DFT results

With GGA-PBEsol, we obtain for the band of the Si-H stretch of SiH bonded to B and two Si (one mode per cell) at the reacting site after the step BH3(g) → BH2* + H* (at the two atoms of one dimer (bare Si and bare Ge)) on Si(001)-(2×1):H surface (termination intact outside the sites involved) (2.4 nm² cell) (remark: not checked against measurements; the product may have lower forms) an integrated IR absorption intensity per cell, polarised along the surface normal of 7.1 km/mol. Calculations on the band of the bend of OH bonded to Si (the higher in wavenumber of 2 such; one mode per cell) at the reacting site after the step O-SiH3* + H2O → O-SiH2(OH)* + H2 (earlier: SiH3(NiPr2) binds at O-H and loses NiPr2 as HNiPr2) on α-cristobalite SiO2(101) surface with 4.9 single silanol groups per nm² (1.6 nm² cell) with GGA-PBEsol (remark: not checked against measurements; the product may have lower forms; rough, from few k-points) yield a per-cell infrared absorption intensity summed over x and y in the surface plane of 120 km/mol.